Computed values

1. α-cristobalite SiO2(101) with 4.9 single silanols per nm², reaction Al-O-H* + SiMe3(NMe2) → Al-O-SiMe3* + HNMe2 (next cycle's ligand exchange; following O-H* + AlMe3 → O-AlMe2* + CH4 and then O-AlMe2* + H2O → O-AlMe(OH)* + CH4 and then O-AlMe(OH)* + H2O → O-Al(OH)2* + CH4; the grafted Al is bonded to one O and one OH of the surface), 1.63 nm² cell: r²SCAN+rVV10 (remark: the saddle covers only a later part of the step; the starting surface has a lower form) theoretical band gap E_g of the thin slab with surface states at the transition-state geometry 3.90 eV